DFT results

SnGaIn6 (space group P-1, triclinic); r²SCAN; energy above hull 57 meV/atom
La4Ga3Al (space group Pmm2); r²SCAN; energy above hull 8 meV/atom; states at Fermi level 0.56 per eV per atom; unenhanced Sommerfeld coefficient 10.48 mJ/(mol K²)
ZnRh6Cr5 (space group Immm, orthorhombic); r²SCAN; energy above hull 34 meV/atom
AlGaMn4C2 (space group P-6m2, hexagonal); r²SCAN; energy above hull 4 meV/atom
VMnAl (space group I4mm); r²SCAN; energy above hull 31 meV/atom
ordered Hf0.25Ti0.75Mn2 (space group P3m1, trigonal); r²SCAN; energy above hull 2 meV/atom
Al5V4Ti (space group P4/mmm, tetragonal); r²SCAN; energy above hull 54 meV/atom
Al3V4Y2N3 (space group C2/c, monoclinic); r²SCAN; energy above hull 46 meV/atom
PdMnF6 (space group R-3, rhombohedral); r2SCAN+U; energy above hull 0.0 meV/atom; density 4.62 g/cm³
Sr2Ba3As3 (space group P6_3/mcm, hexagonal); r2SCAN+rVV10; energy above hull 17 meV/atom; cohesive energy 3.74 eV/atom
Mn2CrNb3 (space group P4/mmm, tetragonal); r²SCAN; energy above hull 93 meV/atom
NaTeCl6 (space group C2/m, monoclinic); r2SCAN+rVV10; energy above hull 68 meV/atom; cohesive energy 2.44 eV/atom; density 2.78 g/cm³; formation energy with spin-orbit coupling -0.990 eV/atom
Rh9Y2Ba (space group R-3m, rhombohedral); r²SCAN; energy above hull 27 meV/atom
Ir6RhCr5 (space group Immm, orthorhombic); r²SCAN; energy above hull 3 meV/atom
Ba2LaRh9 (space group R-3m); r²SCAN; energy above hull 49 meV/atom
AlRh6Cr5 (space group Immm, orthorhombic); r²SCAN; energy above hull 35 meV/atom
AuNiI4 (space group C2/m, monoclinic); r2SCAN+U+rVV10; energy above hull 67 meV/atom; states at Fermi level 0.22 per eV per atom; unenhanced Sommerfeld coefficient 3.06 mJ/(mol K²); density 6.59 g/cm³; formation energy with spin-orbit coupling -0.080 eV/atom
Al4V2Ti (space group I4/mmm, tetragonal); r²SCAN; energy above hull 71 meV/atom
Mn2N (space group Cmcm, orthorhombic); r²SCAN; energy above hull 61 meV/atom
BiSb (space group R3m); r2SCAN+rVV10; energy above hull 0.0 meV/atom; formation energy with spin-orbit coupling 0.023 eV/atom
Tl4Te2Se5 (space group Cm, monoclinic); r2SCAN+rVV10; energy above hull 60 meV/atom
Mn2WTi (space group Fm-3m, cubic); r²SCAN; energy above hull 26 meV/atom
Na3MnNp2N6 (space group C2/m); r²SCAN; energy above hull 27 meV/atom
(O2)RhF6 (space group P-1); r2SCAN+rVV10; energy above hull 0.0 meV/atom; cohesive energy 3.05 eV/atom; states at Fermi level 0.27 per eV per atom; unenhanced Sommerfeld coefficient 5.85 mJ/(mol K²); density 3.49 g/cm³
RuGaCu2O4 (space group P-3m1, trigonal); r²SCAN; energy above hull 69 meV/atom; cohesive energy 4.67 eV/atom; density 6.71 g/cm³
Mn3CrNb2 (space group R-3m, rhombohedral); r²SCAN; energy above hull 48 meV/atom
Sm2Ni2In (space group Cmmm); r²SCAN; energy above hull 0.0 meV/atom
Al8V5 (space group Cm, monoclinic); r²SCAN; energy above hull 96 meV/atom
Ga2ZnMn3 (space group P4/mmm, tetragonal); r²SCAN; energy above hull 26 meV/atom
Ca2NbO4 (space group Pbam); r²SCAN; energy above hull 71 meV/atom; cohesive energy 6.23 eV/atom; density 4.44 g/cm³
CuRh6Cr5 (space group Immm, orthorhombic); r²SCAN; energy above hull 25 meV/atom
AlWV (space group P3m1, trigonal); r²SCAN; energy above hull 61 meV/atom